When the reaction O-[C3H9Si]* + MoO2Cl2 → O-MoOCl2(O[C3H9Si])* at a full inhibitor layer of (dimethylamino)trimethylsilane (bound by SiMe3(NMe2) + H* → SiC3H9* + C2H7N; 2.0 per nm²), less one molecule per cell, on β-Si3N4(0001) with mixed OH/NH termination (6.0 and 6.0 groups per nm², respectively) (1.50 nm² surface unit cell, gas-phase pressure of 10 Pa) is calculated with transition-state theory on HSE06-D3(BJ)//r2SCAN+rVV10 (remark: not checked against measurements; an unconfirmed saddle; the slab has a lower form; with estimated vibrations), the log10 of the surface reaction rate constant relative to the adsorbed state, k in s⁻¹, T = 400 °C is -7.8. We ran transition-state theory on rev-vdW-DF2//r2SCAN+rVV10 on the reaction O-H* + MoOF4 → O-MoF4(OH)* on methylated amorphous SiO2 (a model of SiOCH), with 2.8 Si-CH3 and 1.4 OH per nm² (1.45 nm² cell, gas at 10 Pa) (remark: this method missed its lab check on sticking probabilities; a higher saddle may lie on the way; an unconfirmed saddle; one patch of a glass that a learned potential made; the slab may have a lower form; with estimated vibrations) and found that its log10 of the surface reaction rate constant relative to the adsorbed state, k in s⁻¹, T = 250 °C is 0.4. When the reaction H2 → H* + H* (with one H going to the surface's O) on W(110), with half a layer of O in threefold hollows (2×1) (1.13 nm² cell, gas at 10 Pa) is calculated with transition-state theory on rev-vdW-DF2//r2SCAN+rVV10 (remark: r2SCAN+rVV10 missed its lab check on barriers; a lower path may exist; with estimated vibrations), the log10 of the surface reaction rate constant relative to the adsorbed state, k in s⁻¹, T = 250 °C is 2.0. We ran transition-state theory on optB88-vdW//r2SCAN+rVV10 on the reaction HfCp(NMe2)3 → Hf(C5H5)(NMe2)2* + NMe2* (HfCp(NMe2)3 = (cyclopentadienyl)tris(dimethylamido)hafnium) on Ru(0001) at full monolayer H* coverage on fcc sites (1.01 nm² surface unit cell, gas-phase pressure of 10 Pa) (remark: r2SCAN+rVV10 missed its lab check on sticking probabilities; a lower path may exist; a lower, reacted state exists; another reaction may be faster; crowded by its periodic images; with estimated vibrations) and found that its log10 of the surface reaction rate constant relative to the adsorbed state, k in s⁻¹, T = 250 °C is -6.1.